Simulation summary

1. freestanding (001)-oriented tetragonal ZrO2 (P42/nmc) thin film with a thickness of 6 cation layers, hkl for a 3.6 × 3.6 × 5.2 Å cell, 1 O_ads (peroxo) per 26 Å² cell per side: HSE06 on r2SCAN+rVV10 geometries (remark: not checked against measurements) surface energy (mean of both faces, relative to the crystal and free O2 at 0 K) 1.40 J/m², energy above the monoclinic bulk (space group P21/c), with O2 referenced to the free molecule at 0 K 472.0 meV per cation, parent-crystal ΔE vs. bulk monoclinic (P21/c) 95.3 meV per cation, energy to add oxygen from O2 to the adsorbate-free film as peroxide, per added atom (negative if downhill) 0.206 eV, abs. face-to-face vacuum-level offset 0.00 eV, ionisation energy change ΔIE from the bare film (bulk band-edge reference, two-face average) 0.09 eV
2. a free-standing (110) film of 5 cation layers cut from polar orthorhombic (Pmn21) HfO2, indexed on a 3.4 × 5.1 × 3.8 Å cell, at +3% biaxial strain, bare: PBEsol on r2SCAN+rVV10 geometries (remark: not checked against measurements) surface energy (mean of both faces, relative to the equally strained crystal) 1.42 J/m², total energy minus that of the strain-free bulk P21/c structure 615.7 meV per cation, bulk energy difference ΔE (equally strained parent crystal minus unstrained monoclinic P21/c) 177.3 meV per cation, abs. face-to-face vacuum-level offset 0.01 eV
3. free-standing Hf0.5Zr0.5O2 slab (parent phase: non-polar orthorhombic Pbcn, orientation: (001), cation layers: 8), indexed with a = 5.0 Å, b = 5.7 Å, c = 5.2 Å, alternating Hf/Zr layers, no adsorbates: HSE06 on r2SCAN+rVV10 geometries (remark: not checked against measurements) surface energy (mean of both faces) 1.58 J/m², energy above the bulk monoclinic (P21/c) polymorph 432.5 meV per cation, parent-crystal ΔE vs. bulk monoclinic (P21/c) 84.5 meV per cation, abs. face-to-face vacuum-level offset 0.00 eV